Calculated properties

formula, symmetry, system, method, remark, result
MgNiSi₃ (magnesium nickel silicide), C2/m, "Cu on the Ni site, 1 of 10 replaced", LDA, -, density of states within about 0.4 eV of the Fermi level 0.251 states/eV per atom
Lu2 O7 Si2, P2₁/c, -, SevenNet-l3i5 (machine-learned potential), without LO-TO splitting, highest zone-center phonon frequency 1108 cm-1
MoV₃Se₈ (molybdenum vanadium selenide), Pm, -, SOGGA, -, density of states within about 0.4 eV of the Fermi level 0.549 states/eV per atom; spin polarisation near the Fermi level -7.46 %; largest spin moment on one atom 0.833 μB
GaTaO₄ (gallium tantalum oxide), Pna2₁, -, PET-MAD-S 1.6 (machine-learned potential), -, volume 10.6 Å³/atom
Ga4N3P, R3m, "neutral Ga vacancy (site 2 of 4), 32-atom cell, from the pure elements", LDA, doubtful: it includes the strain energy of another functional's geometry, formation energy 4.81 eV
SrCu₂O₃ (strontium copper oxide), P2/m, -, PBEsol, doubtful: it relaxed to a cell whose proportions differ from the given one's by over 8%, density of states within about 0.4 eV of the Fermi level 0.303 states/eV per atom
Ta3WRu2, -, "(101) film, about 9 Å thick ({310} on the underlying cubic axes), with Cu for the outermost Ru", PBEsol, -, work function 4.61 eV
TiSbSe4, C2/m, "sheet, 1 layer", HSE06+D3(BJ), -, density of states within about 0.2 eV of the Fermi level 0.305 states/eV per atom
Fe₂CoNi intermetallic, Cm, "neutral Fe antisite on the Ni site, 36-atom supercell, referenced to the pure elements", r2SCAN+rVV10, doubtful: it includes the strain energy of another functional's geometry, formation energy -0.17 eV
Ba₂SrIrO₆ (barium strontium iridium oxide), C2/m, -, r²SCAN, -, net magnetic moment 0.30 μB/atom
Ba1 F1 Ga1 Sb1, P4/nmm, -, TM, -, density of states within about 0.2 eV of the Fermi level 0.188 states/eV per atom
Au2AgTe4, C2/c, "neutral N interstitial, 28-atom cell", r²SCAN, -, density of states within about 0.4 eV of the Fermi level 0.367 states/eV per atom
SrZnRhSn₂ intermetallic, P4/nmm, "(100) surface, 9.1 Å thick film", WC, -, work function 3.83 eV
TiPt₂Cu intermetallic, P4/mmm, "(110) surface, 9.1 Å thick film", PBEsol, -, density of states within about 0.2 eV of the Fermi level 0.400 states/eV per atom
NaTbS₂ (sodium terbium sulfide), R3̄m, -, r²SCAN, -, largest spin moment on one atom 5.810 μB
ScPd intermetallic, Pm3̄m, "neutral Sc-site vacancy, Sc-rich limit, 32-atom supercell", MACE-MPA-0 (machine-learned potential), -, formation energy 2.20 eV
(100) Am1 Cl1 O1 surface, P4/nmm, 9.9 Å thick film, HSEsol, -, largest spin moment on one atom 5.389 μB
wurtzite ZnS, P6₃mc, "Na on the Zn site, 1 of 18 replaced", r²SCAN, doubtful, net spin moment of the cell 0.249 μB; largest spin moment on one atom 0.029 μB
Cd5 S2 Te4 Zn1, P1, "P on the Te site (site 3 of 4), 1 of 8 replaced", SCAN+rVV10, doubtful: it includes the strain energy of another functional's geometry, substitution energy 1.35 eV
EuCd₂Sb₂ (europium cadmium antimonide), P3̄m1, -, PBEsol, -, volume 28.4 Å³/atom
ScPd₅Al₄ intermetallic, P4/mmm, -, r²SCAN, -, lattice constant a 3.056 Å; lattice constant c 15.94 Å
LiSnBr₃ (lithium tin bromide), Cmc2₁, "sheet, 2 monolayers", MS2, -, computed band gap 2.99 eV
(112̄0) K6 O2 Se1 surface, P3̄1m, 6.9 Å thick film, PBEsol, -, surface energy 0.23 J/m2
YRh₆Si₄ (yttrium rhodium silicide), P6̄m2, "neutral Si-site vacancy (9-fold site), supercell size: 33 atoms", PBEsol, -, density of states within about 0.4 eV of the Fermi level 0.489 states/eV per atom
LaScZn2, P4/mmm, "Hf substituting for La, 1 in 8", vdW-DF3-opt2, doubtful: it includes the strain energy of another functional's geometry, substitution energy 0.96 eV
CaBe2Ge2-type TbIr₂Si₂, -, -, r²SCAN, -, net magnetic moment 1.23 μB/atom
CaMgIn intermetallic, P31m, -, r²SCAN, -, lattice constant a 8.041 Å; lattice constant c 4.407 Å
SrCa₅Se₆ (strontium calcium selenide), C2/m, -, HLE17, -, computed widest gap near the Fermi level 2.874 eV; computed gap between filled and empty levels 2.874 eV
K₂AgVCl₆ (potassium silver vanadium chloride), P3̄m1, "(101̄0) surface, 17.8 Å thick film", SevenNet-0 (machine-learned potential), -, surface energy 0.07 J/m2
rhombohedral Ni₃C, -, "Ir on the Ni site, 1 of 24 replaced", r²SCAN, -, density of states within about 0.4 eV of the Fermi level 0.591 states/eV per atom
Sr₂MgAg₃Bi₄ intermetallic, C222, -, r²SCAN, -, density of states within about 0.4 eV of the Fermi level 0.138 states/eV per atom
FeCo₃Ni₂ intermetallic, C2/m, "(100) surface, 10.4 Å thick film", HSE06, "doubtful: the run may have ended in a false, metastable or unconverged electronic or spin state", work function 3.95 eV